formula & space group & case & functional & remark & result \\
\hline
Zn2Ag8Sc & - & (110)-oriented slab, slab thickness of about 8 Å, indexed in the ordered cell, Ag atoms nearest the surface replaced with Au & PBEsol & - & mean distance to the nearest neighbour 2.698 Å; height between the outermost atoms 7.026 Å; distance from a replaced site to the nearest atom of the rest of the film 2.689 Å \\
B19 RhMo & - & (001) surface plane, 19.1 Å slab & r2SCAN & - & mean distance to the nearest neighbour 2.696 Å; distance between the film's outermost nuclei 17.44 Å; shortest distance between two atoms 2.689 Å \\
InBP2 & R3m & (11-20) surface, 9.1 Å film & r2SCAN & - & mean distance to the nearest neighbour 2.161 Å; distance between the film's outermost nuclei 8.920 Å; shortest distance between two atoms 1.894 Å \\
RuNi8 & I4/mmm & (100) surface, 11.2 Å film & r2SCAN & - & mean distance to the nearest neighbour 2.431 Å; distance between the film's outermost nuclei 9.798 Å; shortest distance between two atoms 2.380 Å \\
hexagonal perovskite NiBaO3 & - & (11-20) surface plane, 5.6 Å slab & HSE06 & - & mean distance to the nearest neighbour 1.987 Å; distance between the film's outermost nuclei 4.705 Å; shortest distance between two atoms 1.808 Å \\
Zn2Au2LaMg & P-3m1, no. 164 & (11-20) surface plane, 8.9 Å slab & r2SCAN & - & mean distance to the nearest neighbour 2.718 Å; distance between the film's outermost nuclei 6.931 Å; shortest distance between two atoms 2.545 Å \\
IrAsTe & P21/c & (001) surface, 9.3 Å film & r2SCAN & - & mean distance to the nearest neighbour 2.467 Å; distance between the film's outermost nuclei 7.444 Å; shortest distance between two atoms 2.365 Å \\
LuRbO2 & P63/mmc, no. 194 & (11-20) surface plane, 6.8 Å slab & HSE06 & - & mean distance to the nearest neighbour 2.264 Å; distance between the film's outermost nuclei 6.875 Å; shortest distance between two atoms 2.059 Å \\
AgPt & - & (110)-oriented slab, ~8 Å thick ({100} of the parent cubic lattice), outermost Ag replaced by Cu & PBEsol & - & mean distance to the nearest neighbour 2.586 Å; height between the outermost atoms 5.604 Å; distance from a replaced site to the nearest atom of the rest of the film 2.532 Å \\
ordered ZrS1.25Se0.25Te0.5 & Pm, no. 6 & nanosheet, 2 ML & r2SCAN+D3(BJ) & - & mean distance to the nearest neighbour 2.614 Å; height between the outermost atoms 9.973 Å; mean spacing of the layers 6.415 Å \\
Fe2Mn5 & C2/c, no. 15 & (001) surface plane, 9.4 Å slab & PBEsol & doubtful & mean distance to the nearest neighbour 2.356 Å; distance between the film's outermost nuclei 8.808 Å; shortest distance between two atoms 2.330 Å \\
BiInS & C2/m, no. 12 & nanosheet, 3 ML & HSE06+D3 & - & mean distance to the nearest neighbour 2.657 Å; height between the outermost atoms 14.53 Å; mean spacing of the layers 5.713 Å \\
MoNbTi2C4 & R-3m, no. 166 & (11-20) surface plane, 6.1 Å slab & r2SCAN & - & mean distance to the nearest neighbour 2.055 Å; distance between the film's outermost nuclei 4.628 Å; shortest distance between two atoms 1.985 Å \\
Sr4HgPb2 & R-3m & (10-11) surface, 9.6 Å film & r2SCAN & - & mean distance to the nearest neighbour 3.318 Å; distance between the film's outermost nuclei 8.084 Å; shortest distance between two atoms 3.199 Å \\
CaCu2P2 & P4/nmm & (100) surface, 7.9 Å film & r2SCAN & - & mean distance to the nearest neighbour 2.451 Å; distance between the film's outermost nuclei 6.600 Å; shortest distance between two atoms 2.286 Å \\
Mo3ZrHf2N6 & P-62m, no. 189 & (10-10) surface plane, 8.8 Å slab & r2SCAN & - & mean distance to the nearest neighbour 2.115 Å; distance between the film's outermost nuclei 7.537 Å; shortest distance between two atoms 2.003 Å \\
IrScY & P-62m, no. 189 & (10-10) surface plane, 6.1 Å slab & r2SCAN & - & mean distance to the nearest neighbour 2.697 Å; distance between the film's outermost nuclei 4.972 Å; shortest distance between two atoms 2.517 Å \\
CoY3Te & P21/m, no. 11 & (110) surface plane, 10.4 Å slab & r2SCAN & - & mean distance to the nearest neighbour 2.753 Å; distance between the film's outermost nuclei 9.856 Å; shortest distance between two atoms 2.280 Å \\
ZnCuHf4 & P4/mcc, no. 124 & (101) surface plane, 7.9 Å slab & r2SCAN & - & mean distance to the nearest neighbour 2.673 Å; distance between the film's outermost nuclei 6.344 Å; shortest distance between two atoms 2.435 Å \\
SnFe3Ge & R-3m, no. 166 & (10-11) surface plane, 4.2 Å slab & PBEsol & - & mean distance to the nearest neighbour 2.435 Å; distance between the film's outermost nuclei 3.470 Å; shortest distance between two atoms 2.336 Å \\
Nb4B2SnAs & P-6m2, no. 187 & (11-20) surface plane, 8.3 Å slab & r2SCAN & - & mean distance to the nearest neighbour 2.338 Å; distance between the film's outermost nuclei 7.250 Å; shortest distance between two atoms 2.174 Å \\
BiSc2SbO8 & Cmmm, no. 65 & (010) surface plane, 3.5 Å slab & HSE06 & - & mean distance to the nearest neighbour 2.022 Å; distance between the film's outermost nuclei 2.593 Å; shortest distance between two atoms 2.003 Å \\
Ag2ClBr & Fmm2 & (100) surface, 11.2 Å film & HSE06 & - & mean distance to the nearest neighbour 2.565 Å; distance between the film's outermost nuclei 9.988 Å; shortest distance between two atoms 2.454 Å \\
ordered In0.4Al0.6P & C2, no. 5 & (100) surface plane, 17.8 Å slab & PBEsol & - & mean distance to the nearest neighbour 2.398 Å; distance between the film's outermost nuclei 16.78 Å; shortest distance between two atoms 2.285 Å \\